DFT-r2SCAN predicts that a Pd₁₅Sn₄Y(115) slab (P4/mmm) has a workfunction of 4.51 eV.

DFT-r2SCAN predicts that an AsFeLa₂N₃Ti(101) slab (P4/nmm) has a specific surface energy of 1.23 J m⁻².

r²SCAN+rVV10 predicts that Ga3Se4 (P-3m1) has a ρ_calc of 5.21 g/cc, a formation energy with respect to competing phases of 63 meV atom⁻¹ and a cohesive energy of 3.47 eV/atom.

DFT-r2SCAN predicts that Co₃Ni₄Pt (Amm2) has an average volume per atom of 11.3 Å³/atom.

DFT-r2SCAN predicts that Cu₂Mo₂O₅ (Pmma) has an E_form of -1.57 eV/atom.

r²SCAN+DMFT at 300 K with J = 0.44 eV and a fixed double counting, paramagnetic gives Co₄Ni₄Pd (I4/mmm) (j: 0.44, double counting: fixed, bands: r2scan, kelvin: 300) a DMFT bandgap Eg in the PM phase of 0.0 eV, a max. long-lived local moment mz (DMFT, PM phase) of 0.39 Bohr magnetons and a highest DMFT-calculated instantaneous local moment along the quantization axis of 1.44 Bohr magnetons.

r²SCAN+rVV10 gives BiSb₃Th₃ (R3c) a net spin moment of 0.00 μB per atom.

DFT-r2SCAN gives an ordered Na₀.₅Li₁.₅S(10-10) slab (P-3m1) (remark: perhaps lowered by a distortion) a specific surface energy of 0.42 J m⁻².

DFT-r2SCAN predicts that As₄Cu₂Mg₅ (P-4m2) has a net spin moment of 0.00 μB per atom.

r²SCAN+U gives Cu₂O₄Si (P4₂/mcm) an E_form of -1.70 eV/atom.

DFT-r2SCAN predicts that Ca₃Co₂LaN₄Ni₂ (Cmm2) has a bulk modulus K of 111 GPa.

DFT-r2SCAN predicts that IrRh₄Zr (P4/mmm) has a bulk modulus K of 257 GPa.

DFT-r2SCAN predicts that Li₂₀N₉Ni₆ (P-62m) (remark: the magnetic order is undecided) has a max. atomic moment of 0.81 Bohr magnetons, a magnetisation μ0M of 0.00 T, a magnitude of the spin polarisation P at the Fermi energy of 0.00 % and a min(E_non-FM) − EFM of -23 meV per magnetic atom.

r²SCAN+rVV10 predicts that AgAsInO₅ (Pnma) has a ρ_calc of 5.80 g/cc, a formation energy with respect to competing phases of 54 meV atom⁻¹ and a cohesive energy of 4.14 eV/atom.

DFT-r2SCAN gives an AlFe₃Nb₂(20-21) slab (P6₃/mmc) a specific surface energy of 2.57 J m⁻².

DFT-r2SCAN predicts that CCrHfTi (P4mm) has a net spin moment of 0.14 μB per atom.